DFT results

Crystal & Case & Theory & Mean bond length from Co to the ligand's phosphoryl O [Å] & Mean bond length from Co to water [Å] & Number of hydrogen bonds donated to the outer waters & Number of hydrogen bonds accepted from the outer waters \\
\hline
aqueous [Co(HPO4)(H2O)5]⁺ & octahedral, singlet, ligand bound by 1 phosphoryl O, protonated at phosphoryl O; ligand, in any protonation state: phosphate & B3LYP-D4/C-PCM with 12 explicit outer waters & 1.895 & 1.927 & 9 & 5 \\
[Co(C2H6O7P2)(H2O)4]⁺(aq) & octahedral, singlet, ligand bound by 2 phosphoryl O, protonated at alcohol O and phosphoryl O ×2; ligand, in any protonation state: 1-hydroxyethane-1,1-diphosphonate & B3LYP-D4/C-PCM with 12 explicit outer waters & 1.896 & 1.925 & 7 & 4 \\